Calculated properties

Ga3Al5PAs7 [R3m] by r2SCAN => cell volume per atom 22.5 Å³ per atom
α-cristobalite GeO2 [P41212] by r2SCAN-L => formation energy from the elements -1.64 eV/atom [observed: GeO2 (phase not stated): formation enthalpy = -538 kJ/mol (298 K)]
Fe2 Mn3 Ni1 [No. 156] by AM05 => DOS within ~0.2 eV of E_F 1.581 states/eV per atom, electron spin polarization in an energy window around E_F -9.42 %, largest local spin magnetic moment μ_spin 2.974 Bohr magnetons
MnP-type ruthenium monophosphide by r2SCAN => cell volume per atom 13.5 Å³ per atom